Computed values

[DFT-PBEsol] otherwise H-covered Si(110), band of the Ge-Cl stretch of Cl bonded to Ge (one mode per cell) at the reacting site after the step SiH2Cl2(g) → SiH2Cl* + Cl* (at two bonded surface atoms (bare Ge and bare Ge)), 1.3 nm² cell (remark: not checked against measurements; the product may have lower forms; less sure, as it couples to atoms that were held): out-of-plane IR intensity per cell = 2.0 km/mol